amorphous phase of In-Ga-Zn-O with 10:1:1 cation stoichiometry, O atom (neighbours In at 2.02 Å (which has 5 O), In at 2.04 Å (5 O), In at 2.15 Å (4 O); 3.19 Å from the defect) at an O vacancy (charge 0; the missing O was bonded to 2 In and 1 Ga; nearest metals In at 1.7 Å, In at 1.8 Å, Ga at 2.2 Å, In at 3.6 Å and Zn at 3.8 Å)
functional: LAK on r²SCAN geometries
remark: such values missed their lab check; a learned potential made the glass; it may ionize in a larger cell
quadrupole coupling C_Q of ¹⁷O: 3.90 MHz
field-gradient asymmetry η: 0.50

gaseous Rh(EtCp)(C2H4)2, name: (ethylcyclopentadienyl)bis(ethylene)rhodium
functional: ωB97X-D3(BJ)
Hirshfeld charge on the Rh atom: 0.36 e
Hirshfeld charge on the ethylcyclopentadienyl ligand: -0.09 e
Hirshfeld charge on each ethylene ligand: -0.14 e

the reaction Cu(iPr-amd)* → Cu(CH3CH(CH2)NC(CH3)NCH(CH3)CH3)* + H* on Al-terminated θ-CuAl2(001) precovered with 6.6 CH3 per nm², 1.83 nm² cell, iPr-amd: N,N'-diisopropylacetamidinate
functional: harmonic transition-state theory on r²SCAN+rVV10//rev-vdW-DF2
remark: the same calculation in rev-vdW-DF2 missed its lab check on clean surfaces' barriers; the surface itself rearranges; the layer rearranges into a higher form than its reference, and a lower one may exist; may be too fast, as any rise to the separated fragments isn't counted
log10 of the forward rate constant in s⁻¹ (200 °C): -3.9
log10 of the forward rate constant in s⁻¹ (300 °C): -1.0
log10 of the forward rate constant in s⁻¹ (400 °C): 1.0
log10 of the reaction probability per collision from the gas (300 °C, if the layer doesn't block it): 0.0

first intermediate in the aqueous cleavage of the Sb-O bond of Sb(OH)2-OSb(OH)2 (a cluster model of the native oxide of a III-V compound of Sb) by HCl, 3 further explicit waters, etchant at 1 mol/L, its parts already together, associative path; at this point: adduct
functional: B3LYP-D4/C-PCM
Sb-O distance (bond to the leaving group): 2.062 Å
Sb-Cl distance (new bond): 2.836 Å
angle between the new bond and the bond to the leaving group: 159 degrees

Ta2O5, amorphous phase
functional: DD-PBE0 on r²SCAN+rVV10 cells
remark: a learned potential made the glass
computed gap with tail states: 5.39 eV

amorphous InGaZnO4 with a low mass density of 5.53 g cm⁻³, O atom (bonded to 2 In and 2 Zn; to 2 In and 1 Zn without the defect; 2.74 Å from the defect) at interstitial H (charge -1; as H on metal; nearest metals In at 1.8 Å, In at 2.1 Å, Zn at 2.9 Å, In at 3.4 Å and In at 3.5 Å)
functional: r2SCAN
remark: not checked against measurements; a learned potential made the glass; usually not the lowest form at this charge; without the cell's charged background, about 0.2 eV higher per unit of positive charge; with the core hole its sign may differ
initial-state O 1s binding-energy shift (relative to its element's mean in the defect-free film): -0.35 eV
initial-state O 1s binding-energy shift (relative to the same atom without the defect): -0.28 eV

gas-phase reaction SbH2(NHtBu) → SbH2 + NHtBu
functional: CCSD(T)//PBE0-D3(BJ)
remark: not checked against measurements
bond dissociation enthalpy at 298 K: 233.0 kJ/mol

amorphous TiO2 film surface with an areal OH density of 4.1/nm², reaction O-H* + Ru(PhEt)(Et-chd) → O-Ru(PhEt)(Et-chd·H)* (Ru(PhEt)(Et-chd) = (1-ethyl-1,4-cyclohexadiene)(ethylbenzene)ruthenium), lateral cell area 1.46 nm², under 10 Pa of gas
functional: transition-state theory on r²SCAN+rVV10
remark: this method missed its lab check on sticking probabilities; a higher saddle may lie on the way; a lower path may exist; crowded by its periodic images; one patch of a glass that a learned potential made; the saddle covers only part of the step
Arrhenius activation energy of the reaction from the adsorbed state (250 °C): 0.80 eV
log10 of the prefactor of the reaction from the adsorbed state in s⁻¹ (250 °C): 11.9
log10 of the rate constant of the reaction from the adsorbed state in s⁻¹ (250 °C): 4.1
log10 of the forward rate per site in s⁻¹, ignoring the reverse reaction (250 °C): 2.4

amorphous phase of In-Ga-Zn-O with 2:1:3 cation stoichiometry, Zn atom (bonded to 4 O; 2.70 Å from the defect) at an O vacancy holding one H (charge -1; as H on metal; the missing O was bonded to 1 In, 2 Ga and 1 Zn; nearest metals Ga at 1.3 Å, In at 1.7 Å, Zn at 2.7 Å, Ga at 3.1 Å and Zn at 3.3 Å)
functional: r2SCAN
remark: such values missed their lab check; a learned potential made the glass; metals trap two of the electrons, and in HSE06 such forms are almost never as stable as charge +1
quadrupole coupling C_Q of ⁶⁷Zn: 29.5 MHz
field-gradient asymmetry η: 0.63

AlMe3 adsorbed on bare amorphous HfO2, molecularly adsorbed at 0.84 per nm²
functional: rev-vdW-DF2//r²SCAN+rVV10
remark: not checked against measurements; one small patch, and a learned potential made the glass; counts from the monomer, though the vapour can be largely dimers
adsorption energy (negative if bound): -2.03 eV

Ca-doped, O-deficient tetragonal Hf0.5Zr0.5O2 (P42/nmc) with Ca on 3.12% of cation sites and compensating vacancies on 1.56% of O sites, cell and ions relaxed to zero stress, single Zr16Hf15CaO63 SQS cell
functional: r²SCAN+rVV10
mean Bader charge of Ca: 1.58 e
mean Bader charge of Hf: 2.73 e
mean Bader charge of Zr: 2.70 e
mean Bader charge of O: -1.36 e

the gas-phase reaction GeCl3(OEt) → GeCl3(OH) + C2H4
functional: r²SCAN-D4//PBE0-D3(BJ)
remark: not checked against measurements
reaction enthalpy at 298 K: 68.3 kJ/mol

atomic O adsorbed on GaN(0001), with three Cl for every four top Ga atoms, coverage 0.95 per nm²
functional: r²SCAN+rVV10
remark: the slab has an unscreened polarization field; a bond of the surface opens
deformation energy of the surface: 0.70 eV
interaction energy of the deformed adsorbate and surface: -3.21 eV
nonlocal dispersion term of the adsorption energy: -0.09 eV
zero-point energy change on adsorption: 0.08 eV
highest harmonic wavenumber of the adsorbate: 726 cm-1

Pt in place of one Co atom 0.1 Å below the Co/Si-terminated CoSi(100) surface
functional: BEEF-vdW on rescaled rev-vdW-DF2 geometries
remark: the same calculation in rev-vdW-DF2 missed its lab check on pure metals; the clean slab may be magnetic
substitution energy (Pt taken from solid Pt, Co returned to ferromagnetic solid Co): -0.70 eV

amorphous Si44O66 cell representing SiOₓ at x = 1.5, one H2 molecule
functional: transition-state theory on PBE0-D3(BJ) on r²SCAN+rVV10 geometries
remark: not checked against measurements; the glass is a bond-switching model; uncertain by an order of magnitude or more; a real film may be far more permeable
log10 of the permeability in mol/(m s Pa) (dilute gas, 25 °C, median over 5 cells): -19.2
log10 of the permeability in mol/(m s Pa) (dilute gas, 200 °C, median over 5 cells): -16.8
log10 of the permeability in mol/(m s Pa) (dilute gas, 400 °C, median over 5 cells): -15.6
log10 of the permeability in mol/(m s Pa) (dilute gas, 900 °C, median over 5 cells): -14.3

SiH3Cl adsorption complex on an isolated two-dimensional MoS2 single layer, molecularly adsorbed at 0.72 per nm²
functional: rev-vdW-DF2//r²SCAN+rVV10
remark: not checked against measurements
adsorption energy (negative if bound): -0.27 eV

adsorption system AlH3(N(CH3)3) on cobalt (0001)
functional: RPBE//rev-vdW-DF2
remark: the same calculation in rev-vdW-DF2 missed its lab check
adsorption energy (negative if bound): -1.69 eV
formation energy (against Al(s), CH4(g), NH3(g) and H2(g)): 1.68 eV

orthorhombic HfRhSi (Pnma), structure optimized with r2SCAN, axes chosen so that c > a > b
functional: r²SCAN with spin–orbit coupling + Boltzmann transport with a constant mean free path
remark: the same calculation in r2SCAN missed its lab check; a component's sign depends on the scattering that is assumed
ordinary weak-field Hall coefficient at 295 K (negative if electron-like) (field along a): -0.632 ×10⁻¹⁰ m³/C
ordinary weak-field Hall coefficient at 295 K (negative if electron-like) (field along b): 2.36 ×10⁻¹⁰ m³/C
ordinary weak-field Hall coefficient at 295 K (negative if electron-like) (field along c): 0.512 ×10⁻¹⁰ m³/C
ordinary weak-field Hall coefficient at 295 K (negative if electron-like) (averaged over directions): 0.746 ×10⁻¹⁰ m³/C

the hcp Ru(0001) / 28.1 O atoms per nm² / hcp Ru(0001) junction, listed from the bottom up, close-packed rows parallel
functional: r²SCAN + Landauer transport
remark: this method missed its lab check on sharp joins of pure metals; an idealized interface; tunneling, so only an order of magnitude; a lower structure may exist
specific resistance: 257 fΩ m²
mean electron reflection probability: 99.8 %
Landauer conductance per area: 0.003881 ×10¹⁵ S/m²

romarchite (tin monoxide), substitutional As impurity at the O site (AsO)
functional: HSE06
remark: this charge state isn't settled
distance from the As atom to its nearest neighbour, Sn (charge +1): 2.57 Å
displacement of the As atom from the lattice site (charge +1): 0.24 Å

rupture by HF in an aqueous medium of the silicon-silicon bond in the SiH2(OH)-Si(SiH3)2GeH3 cluster used to model SiGe, associative pathway, 3 additional explicit waters, etchant concentration 1 mol/L
functional: ωB97M-V/SMD//B3LYP-D4
remark: this method missed its lab check; in ωB97M-V/SMD it lies below a neighboring minimum, so is no barrier from that side
Gibbs energy of the third transition state relative to the separated reactants (H transfer, 25 °C): 41.8 kJ/mol

MoOCl2 adsorbed on the Mo (111) facet
functional: RPBE//rev-vdW-DF2
remark: the same calculation in rev-vdW-DF2 missed its lab check
adsorption energy (negative if bound): -4.98 eV
formation energy (against Mo(s), HCl(g), H2O(g) and H2(g)): -4.40 eV

amorphous phase of In-Ga-Zn-O with 4:1:1 cation stoichiometry, Zn atom (bonded to 4 O; 2.43 Å from the defect) at interstitial H (charge +1; as a hydroxyl; nearest metals Zn at 2.4 Å, In at 2.5 Å, In at 2.6 Å, In at 2.7 Å and In at 2.7 Å)
functional: LAK on r²SCAN geometries
remark: such values missed their lab check; a learned potential made the glass
quadrupole coupling C_Q of ⁶⁷Zn: -17.9 MHz

OH-covered Cu2O(100) (5.6 bridging OH per nm²), a model for native Cu oxide, reaction Ru(EtCp)2 → C14H17Ru* + H* (by C-H scission, and then H2O leaves to the gas; Ru(EtCp)2 = bis(ethylcyclopentadienyl)ruthenium) at a full inhibitor layer of acetylacetone (enol) (bound by Hacac + OH* → C5H7O2* + H2O; 2.8 per nm²), lateral cell area 1.43 nm², under 10 Pa of gas
functional: transition-state theory on r²SCAN+rVV10
remark: not checked against measurements; the product can fall back, so it assumes a further step that takes 1 s; with estimated vibrations
log10 of the net rate per site in s⁻¹, ignoring competing reactions (150 °C): -31.6
log10 of the net rate per site in s⁻¹, ignoring competing reactions (250 °C): -26.4
log10 of the net rate per site in s⁻¹, ignoring competing reactions (350 °C): -21.8

aqueous cleavage of the Ge-Ge bond of Ge(GeH3)(OH)2-GeH3 (a cluster model of germanium) by acid hydrolysis with H3O⁺, adduct-free direct pathway, 1 M etchant, 3 added explicit waters
functional: ωB97M-V/SMD//B3LYP-D4
remark: this method missed its lab check; probably too high, as the hydronium must stay beside the bond
Gibbs energy of the reactant complex relative to the separated reactants (25 °C): 14.5 kJ/mol
Gibbs energy of the transition state relative to the separated reactants (Ge-O forms, Ge-Ge breaks and H transfer, 25 °C): 174.8 kJ/mol
Gibbs energy of the product complex relative to the separated reactants (25 °C): 18.4 kJ/mol

gaseous Nb(SH)3⁺, doublet, cation of: tris(sulfanyl)niobium
functional: ωB97X-D3(BJ)
zero-point energy: 0.741 eV
lowest harmonic wavenumber: 74 cm-1
highest harmonic wavenumber: 2709 cm-1

non-crystalline In-Ga oxide of metal composition In:Ga = 3:1, O atom (neighbours Ga at 1.86 Å (which has 4 O), In at 2.11 Å (5 O), In at 2.12 Å (6 O); 3.4 Å from the defect) at an O vacancy holding one H (charge -1; as H on metal; the missing O was bonded to 3 In and 1 Ga; nearest metals Ga at 1.6 Å, In at 2.3 Å, In at 2.6 Å, In at 3.0 Å and In at 3.6 Å)
functional: LAK ΔSCF on r²SCAN geometries
remark: not checked against measurements; a learned potential made the glass; it may ionize in a larger cell; metals trap two of the electrons, and in HSE06 such forms are almost never as stable as charge +1; without the cell's charged background, about 0.2 eV higher per unit of positive charge
core-level O 1s binding-energy shift (relative to its element's mean in the defect-free film): 0.11 eV

non-crystalline In-Zn oxide of metal composition In:Zn = 1:3, In atom (neighbours O at 2.09, 2.13, 2.16, 2.17 and 2.29 Å; nearest metal Zn at 3.00 Å; 2.59 Å from the defect) at an O vacancy (charge +1; the missing O was bonded to 1 In and 3 Zn; nearest metals Zn at 1.8 Å, Zn at 2.0 Å, Zn at 2.4 Å, In at 2.6 Å and Zn at 3.1 Å)
functional: LAK on r²SCAN geometries
remark: not checked against measurements; a learned potential made the glass; it may ionize in a larger cell; the isotropic part lacks core polarization; this form is never the stable one in HSE06
isotropic ¹¹⁵In hyperfine coupling: 56.0 MHz
principal ¹¹⁵In hyperfine value (smallest in size): 53.0 MHz
principal ¹¹⁵In hyperfine value (middle in size): 53.0 MHz
principal ¹¹⁵In hyperfine value (largest in size): 62.0 MHz

gas-phase ion-pair formation e⁻ + InCl2(OSiMe3) → InCl(OSiMe3)⁺ + Cl⁻ + e⁻
functional: r²SCAN-D4//ωB97X-D3(BJ)
remark: not checked against measurements
thermochemical threshold energy at 0 K: 7.61 eV

gas-phase reaction Zr(NMe2)3(OiPr) → Zr(NMe2)2(OiPr) + NMe2
functional: ωB97M(2)//PBE0-D3(BJ)
remark: not checked against measurements
bond dissociation enthalpy at 298 K: 369.2 kJ/mol

gas-phase reaction BH2(OEt) → BH3 + MeCHO
functional: CCSD(T)//PBE0-D3(BJ)
remark: not checked against measurements
reaction enthalpy at 298 K: 216.3 kJ/mol

Si–Br bond-breaking reaction of SiH2(SiH3)–Br, a cluster model for Si following halogen-based etching, with HF2⁻(aq), associative pathway, 3 additional explicit waters, etchant concentration 1 mol/L
functional: PBE0-D3(BJ)/SMD//B3LYP-D4
remark: this method missed its lab check; no saddle was found, so a constrained structure stands in for it; in ωB97M-V/SMD it lies below a neighboring minimum, so is no barrier from that side
Gibbs energy of the first transition state relative to the separated reactants (Si-F forms, 25 °C): 30.6 kJ/mol